Simulation summary

r²SCAN+rVV10 run on NaTl5I6 in C2/m, No. 12 finished: effective electron mass at 8° to the a* axis = 0.32 m_0, effective electron mass at 8° to the c direction = 0.36 m_0, b-axis electron effective mass = 0.38 m_0
r²SCAN+rVV10 run on C6H20N3O8P in P21, No. 4 finished: b-axis electron effective mass = 12 m_0, effective electron mass at 2° to the c direction = 40 m_0